Calculated properties

intermetallic YPd₂Al₃ [P6/mmm, hexagonal], +1.5% biaxial strain in the (10-10) plane by v2-sregTM → calculated band gap 0.00 eV
MnCN2 [R-3m] by PBEsol+SOC → magnetization M 0.00 μB per atom
Pt3Au5 [R-3m] by r²SCAN (remark: doubtful: two programs disagree under PBEsol) → atomic volume 16.6 Å³/atom
ZrTaW₂Si₂ (zirconium tantalum tungsten silicide) [Fmm2, orthorhombic] by PBEsol (remark: without LO-TO splitting) → top zone-centre optical mode 461 1/cm
Cs₂Au₂ZnHgTe₄ [C222, orthorhombic] by r²SCAN → atomic volume 36.8 Å³/atom
Cu₂ZnGeTe₄ [I4̄2m, tetragonal] by r2SCAN0 → calculated band gap 1.09 eV
La4S2TeSeH4 [C2/m], -1.5% biaxial strain in the (010) plane by DSH+SOC → calculated direct band gap 2.923 eV
Fr₂CaCl₄ (francium calcium chloride) [I4/mmm, tetragonal] by PBEsol → me* 0.36 m_e